formula	space group	case	method	remark	reduction of the lattice thermal conductivity at 300 K [%]	added thermal resistivity at 300 K [m K/kW]
3C-SiC	F-43m	W replacing Si, charge state +1, 1 unpaired electron, free-carrier scattering neglected, defect concentration 1 × 10²⁰ cm⁻³	HSE06 (partly with r2SCAN force constants) + T-matrix and Boltzmann transport	the same calculation in r2SCAN missed its lab check on dopants that give free carriers; the defect's scattering is probably a little low; leaves out scattering by the defect's spin or reorientation; from a small supercell, whose images affect the defect strongly; the force constants are rough	71	4.6
ZnTe	F-43m	P on Zn's site, charge +1, no free-carrier scattering, 1e20 defects/cm³	HSE06 (partly with r2SCAN force constants) + T-matrix and Boltzmann transport	the same calculation in r2SCAN missed its lab check on dopants that give free carriers; the defect's scattering is probably a little low; from a small supercell, whose images affect the defect strongly	65	110